Calculated properties

CdHgSTe in R3m, No. 160, +1.5% biaxial strain parallel to (0001) by PET-OMAD-S (machine-learned potential) -> strain energy 3.286 meV/atom, avg. in-plane stress (+ = tension) 1.157 GPa
HgMg3S2Se2 in P3m1, No. 156 by PBEsol -> V/N 25.0 Å³ per atom
magnesite (magnesium carbonate) in R-3c, No. 167, +3% biaxial strain parallel to (11-20) by PBE -> electron effective mass m* 1.09 m₀
3R-tungsten disulfide, -1.6% strain applied along the [11-20] axis by GFN1-xTB (tight binding) -> computed lowest direct band-gap energy E_dir 2.102 eV; vs measured: unstrained WS2 (3R, R3m): smallest direct gap = 2.06 eV (77 K, A exciton transition energy, exciton binding not added)